Calculated properties

At the PBEsol+DMFT level, Ni substituting for Sn in rock-salt SnTe (Fm-3m) (1 in 16) shows a largest long-lived d-shell local moment in the paramagnetic state of 0.011 Bohr magnetons and a maximum equal-time d-shell moment of 0.499 Bohr magnetons.

At the SCAN level, the (010) surface of SbAlTe3 (P21/m) (6.1 Å film) shows an IP of 5.52 eV.